According to DFT-HSE06, interstitial Cl in a-Sc0.4O0.6 (site-to-site average) (remark: this method missed its lab check; a learned potential made the glass) has a vertical level above valence band (charge 0 to -1) of 2.97 eV and a vertical level below conduction band (charge 0 to -1) of 2.55 eV. At the DFT-HSE06 level, substitutional F on the N site in a-Al0.4286N0.1429O0.4286 (site-to-site average) (remark: this method missed its lab check in oxides; a learned potential made the glass; only 1 of 6 sites gave a value) shows a vertical level above valence band (charge +1 to +2) of 0.75 eV, a vertical level below conduction band (charge +1 to +2) of 4.15 eV, a vertical level above valence band (charge +1 to 0) of 4.49 eV and a vertical level below conduction band (charge +1 to 0) of 0.41 eV.